Computed values

MoPd9Au2 [P4/mmm, tetragonal]
functional: r2SCAN meta-GGA
closest Mo–Pd contact distance: 2.71 Å
Pd–Pd nearest-neighbor distance: 2.71 Å
closest Pd–Au contact distance: 2.78 Å

Ca2Lu2CSb2 [I4/mmm, tetragonal]
functional: r2SCAN+rVV10
closest Lu–C contact distance: 2.35 Å
closest Ca–C contact distance: 2.59 Å
closest Lu–Sb contact distance: 3.18 Å